Compound; Functional; Remark; Thermodynamic threshold energy at 0 K [eV]
the gas-phase dissociative ionization e⁻ + AsHF → AsH + F⁺ + 2 e⁻; B2GP-PLYP-D3(BJ)//ωB97X-D3(BJ); not checked against measurements; 21.56